Computed values

triclinic TiGeSn2S4Se4 in P1 | rVV10 (remark: doubtful: it relaxed to a cell whose proportions differ from the given one's by over 8%) | formation energy: -0.52 eV per atom
monoclinic Sr2Pb3GeSb3As in Cm | r2SCAN | formation energy: -0.54 eV per atom